First-principles data

LDA run on ZrTiN₂ (zirconium titanium nitride) [R3̄m], +2% biaxial strain in the (0001) plane, other dimensions held finished: electronic density of states near the Fermi level (within about 0.2 eV) = 0.402 states/eV per atom, energy difference ΔE with respect to the unstrained lattice = 15.81 meV per atom, mean in-plane stress σ∥ (positive = tensile) = 12.02 GPa
PBEsol run on Ba₂VRuO₆ (barium vanadium ruthenium oxide) [P4/mmm] finished: electronic density of states near the Fermi level (within about 0.2 eV) = 0.376 states/eV per atom, maximum local spin moment = 0.836 μ_B
PBE run on intermetallic Nb₃Mo₃PtAl [Pmm2], -3% uniaxial strain along [100], other dimensions held finished: electronic density of states near the Fermi level (within about 0.2 eV) = 1.093 states/eV per atom
r2SCAN run on PdNiGe₂ (palladium nickel germanide) [Pmn2₁] finished: electronic density of states near the Fermi level (within about 0.2 eV) = 0.304 states/eV per atom
PBE run on TiHf₂NbSi₄ (titanium hafnium niobium silicide) [Pmmm], +1.2% shear strain between [010] and [001] finished: electronic density of states near the Fermi level (within about 0.2 eV) = 0.518 states/eV per atom
WC run on intermetallic LuPdGa₂ [Cmmm], on the lattice of LaPdGa2 finished: electronic density of states near the Fermi level (within about 0.2 eV) = 0.501 states/eV per atom
MS2 run on Pt₆GeSi₂ [P31m], at 4 GPa (remark: doubtful) finished: electronic density of states near the Fermi level (within about 0.2 eV) = 0.175 states/eV per atom
LDA run on Pb₂FeNbO₆ (lead iron niobium oxide) [P4/mmm] finished: electronic density of states near the Fermi level (within about 0.2 eV) = 0.284 states/eV per atom, spin polarisation near the Fermi level = -44.25 %, maximum local spin moment = 3.150 μ_B [measured: PbFe0.5Nb0.5O3 (alloy, rhombohedral perovskite, R3): ordered moment = 0.8 μB (polycrystal, for Fe, 77 K, neutron diffraction)]